Computed values

BuOH adsorbed on TiN(111), with a full layer of O in the places of the next N, molecularly adsorbed at 1.08 per nm² / rev-vdW-DF2 (remark: an idealized termination; a bond of the surface opens) / shortest O_ads–Ti_surf bond distance 2.06 Å